## orthorhombic TiSi$_2$ [Fddd], solute Ag atoms, chemical-potential range limited by precipitation of the pure elements or by vacancies forming spontaneously, without other compounds as competing phases
PBEsol on r²SCAN geometries results
remark: the same calculation in r2SCAN missed its lab check
activation energy for Si-vacancy-mediated diffusion at equilibrium under Ti-rich conditions, referenced to the most stable site: 2.41 eV
Q (V_Si mechanism, equilibrium, Si-rich, from the most stable site): 4.45 eV